(010)-oriented Al1 B3 Cr1 surface (#8), film 7.3 angstroms in thickness by PET-OMat-S (machine-learned potential) -> surface energy γ 2.33 J/m^2
(11-20)-oriented C2 Si1 W1 surface (#160), film 7.8 angstroms in thickness by PET-OMat-S (machine-learned potential) -> surface energy γ 1.94 J/m^2
AlTaO₄ (aluminum tantalate) (#13), (001)-oriented surface, film 7.3 angstroms in thickness by r²SCAN -> surface energy γ 1.79 J/m^2
(0001)-oriented hcp nickel surface, film 12.3 angstroms in thickness by EAM (force field) -> surface energy γ 1.43 J/m^2; vs measured: Ni (fcc, Fm-3m): mean surface energy 2.27 J/m² (best value, extrapolated to 0 K)
(010)-oriented Al2 Ti1 surface (#65), film 18.2 angstroms in thickness by SevenNet-l3i5 (machine-learned potential) -> surface energy γ 1.45 J/m^2
Si3CGe2 (I-4m2), (100) surface, 5.5 Å film by PET-OMat-S (machine-learned potential) -> surface energy γ 1.00 J/m^2
C54 TiSi2 (Fddd), (100) surface, 7.1 Å film by PET-OMAD-S (machine-learned potential) -> surface energy γ 2.27 J/m^2
NiAl2 (Immm), (001) surface, 12.0 Å film by MEAM (force field) -> surface energy γ 1.12 J/m^2
neighborite (sodium magnesium fluoride), (001)-oriented surface, film 10.7 angstroms in thickness by r²SCAN -> surface energy γ 0.80 J/m^2
(100)-oriented Li2 Sn5 surface (#127), film 5.1 angstroms in thickness by PET-MAD-S 1.6 (machine-learned potential) -> surface energy γ 0.42 J/m^2
(11-20)-oriented As1 Ga3 P1 Sb1 surface (#156), film 6.1 angstroms in thickness by PBEsol -> surface energy γ 0.64 J/m^2
(010)-oriented Cr1 Hf1 N3 Ti1 surface (#44), film 8.6 angstroms in thickness by r2SCAN+rVV10 (remark: doubtful: it includes the strain energy of another functional's geometry) -> surface energy γ 1.59 J/m^2
(11-20)-oriented ferroelectric lithium tantalate surface, film 7.7 angstroms in thickness by PBE (remark: doubtful: it includes the strain energy of another functional's geometry) -> surface energy γ 1.28 J/m^2
(11-20)-oriented Al2 As5 Ga1 In2 surface (#160), film 4.1 angstroms in thickness by LDA (remark: doubtful: it includes the strain energy of another functional's geometry) -> surface energy γ 0.63 J/m^2
(001)-oriented N3 Ti2 Zr1 surface (#71), film 4.6 angstroms in thickness by LDA (remark: doubtful: it includes the strain energy of another functional's geometry) -> surface energy γ 3.36 J/m^2
(11-20)-oriented As1 Bi1 Ga1 In1 surface (#160), film 4.5 angstroms in thickness by PBE -> surface energy γ 0.29 J/m^2
In (indium) (#139), (100)-oriented surface, film 15.4 angstroms in thickness by r²SCAN -> surface energy γ 0.42 J/m^2; vs measured: In (I4/mmm): mean surface energy 0.63 J/m² (generally measured just below the melting point)
(100)-oriented Ir1 Ni1 Si2 surface (#31), film 3.5 angstroms in thickness by PBE -> surface energy γ 1.79 J/m^2
(100)-oriented Al1 B2 N2 P1 surface (#44), film 7.7 angstroms in thickness by PET-MAD-S 1.6 (machine-learned potential) -> surface energy γ 1.67 J/m^2
(010)-oriented C1 N1 Ti2 surface (#59), film 4.2 angstroms in thickness by SevenNet-0 (machine-learned potential) -> surface energy γ 1.57 J/m^2
Ti3CuAl2 (P2/m), (001) surface, 13.6 Å film by PBEsol (remark: doubtful: it includes the strain energy of another functional's geometry) -> surface energy γ 2.04 J/m^2
(010)-oriented Ge1 O4 Sn1 surface (#14), film 9.4 angstroms in thickness by PET-MAD-S 1.6 (machine-learned potential) -> surface energy γ 1.23 J/m^2
(100)-oriented Si4 Ta1 Ti1 surface (#51), film 3.6 angstroms in thickness by LDA -> surface energy γ 1.93 J/m^2
BiS2 (C2/m), (001) surface, 13.2 Å film by SevenNet-0 (machine-learned potential) -> surface energy γ 0.08 J/m^2